Simulation summary

Compound  Symmetry  Method  Shear modulus (Hill average) [GPa]  Young's modulus (Hill average) [GPa]  Elastic constant C11 [GPa]  Elastic constant C12 [GPa]  Elastic constant C13 [GPa]  Elastic constant C33 [GPa]
TaCo2Ga  P4/mmm  PET-OMat-S (machine-learned potential)  63.97  171.6  258.0  127.0  156.2  231.0